First-principles data

Q: What does r²SCAN give for L12 TaIr3 [No. 221] (at 300 K)?
A: The 3rd-order/2nd-order force ratio in percent for thermal displacements with classical statistics is 12, the percentage contribution of four-phonon processes to the scattering of heat-carrying phonons is 28 and the percent of lattice heat conduction due to interband phonon tunneling is 0.00.

Task: estimate the r²SCAN result for alpha-Sr2Cu(BO3)2 (at 300 K).
Answer: 3rd-order/2nd-order force ratio in percent for thermal displacements with classical statistics 15, percentage contribution of four-phonon processes to the scattering of heat-carrying phonons 11 and percent of lattice heat conduction due to interband phonon tunneling 9

Q: What does r²SCAN give for cristobalite-type BAsO4 [I-4] (at 300 K)?
A: The 3rd-order/2nd-order force ratio in percent for thermal displacements with classical statistics is 13, the percentage contribution of four-phonon processes to the scattering of heat-carrying phonons is 13 and the percent of lattice heat conduction due to interband phonon tunneling is 0.00.

Q: What does r²SCAN give for the yttrium copper sulfide YCuS2 [No. 19] (at 300 K)?
A: The 3rd-order/2nd-order force ratio in percent for thermal displacements with classical statistics is 21, the percentage contribution of four-phonon processes to the scattering of heat-carrying phonons is 12 and the percent of lattice heat conduction due to interband phonon tunneling is 26.

Q: What does r²SCAN give for monoclinic gadolinium oxyorthosilicate (at 600 K)?
A: The 3rd-order/2nd-order force ratio in percent for thermal displacements with classical statistics is 19, the percentage contribution of four-phonon processes to the scattering of heat-carrying phonons is 28 and the percent of lattice heat conduction due to interband phonon tunneling is 56.

Q: What does r²SCAN give for strontium thioaluminate [No. 70] (at 300 K)?
A: The 3rd-order/2nd-order force ratio in percent for thermal displacements with classical statistics is 16, the percentage contribution of four-phonon processes to the scattering of heat-carrying phonons is 5 and the percent of lattice heat conduction due to interband phonon tunneling is 15.

Q: What does r2SCAN+U give for VO [Pmmn] (at 600 K)?
A: The 3rd-order/2nd-order force ratio in percent for thermal displacements with classical statistics is 24, the percentage contribution of four-phonon processes to the scattering of heat-carrying phonons is 12 and the percent of lattice heat conduction due to interband phonon tunneling is 1.

Task: estimate the r²SCAN result for intermetallic RuGa2 [No. 70] (at 300 K).
Answer: 3rd-order/2nd-order force ratio in percent for thermal displacements with classical statistics 14, percentage contribution of four-phonon processes to the scattering of heat-carrying phonons 7 and percent of lattice heat conduction due to interband phonon tunneling 3